According to r²SCAN, the 12 Ga atoms in gallium zinc oxide (amorphous, 1 Ga per 5 Zn) (defect-free, melt-quenched sample 4) (remark: not checked against measurements; a learned potential made the glass) has a mean initial-state Ga 1s BE shift of the 12 atoms with 4 O nearest neighbors (vs. the overall Ga mean) of 0.00 eV.

According to r²SCAN, the 6 Ga atoms in amorphous In-Ga-Zn-O (In:Ga:Zn = 10:1:1) (defect-free, melt-quenched sample 6) (remark: not checked against measurements; a learned potential made the glass) has a mean initial-state Ga 1s BE shift of the 4 atoms with 4 O nearest neighbors (vs. the overall Ga mean) of -0.05 eV.